First-principles data

## BaSiCl4F2 [I4/mmm, #139]
DFT (PBEsol) results
remark: doubtful: the cell and its end members may not have kept one structure
ΔH_mix relative to BaSiF6 (Fm-3m) and BaSiCl6 (Fm-3m): -7.831 meV atom⁻¹